Within HSE06 hybrid DFT, Pb₂CdF₆ in P31c, No. 159 is found to have a computed band gap of 5.47 eV.
Rb₃K₅O₄ in P4̄3m, No. 215 was studied in evGW0, where its computed band gap equals 3.49 eV.